Calculated properties

With PBEsol on HSE06 geometries, we obtain for interstitial Zr in diamond cubic Si (Fd-3m) (charge +2, spin 1, about C3v symmetry, nucleus: Si with 4 Si at 2.34 to 2.46 Å and 1 Zr at 2.85 Å, 2.85 Å from the atom with the most spin, mean of 3 alike) (remark: the isotropic part lacks core polarization) an A_iso(²⁹Si) of -3.06 MHz and an axial component b of the ²⁹Si hyperfine tensor (A∥ = a + 2b) of -5.13 MHz.